DFT results

| crystal | system | method | remark | thermodynamic charge transition level ε(0/-1) referenced to the In0.5Ga0.5As valence band maximum [eV] | thermodynamic charge transition level ε(0/-2) referenced to the In0.5Ga0.5As valence band maximum [eV] |
|---|---|---|---|---|---|
| a regular As-As bond with added H and OH near the interface of Al2O3 on As-terminated In0.5Ga0.5As(001) | 1.2 Å into the In0.5Ga0.5As from interface 1, the upper As-terminated (001) face of In0.5Ga0.5As against Al2O3 | HISS | one site in one model; one charge is only metastable; a lower structure may be missing; includes a wider rearrangement of the stack; the same calculation in HSE06 missed its lab check | 2.49 | 1.43 |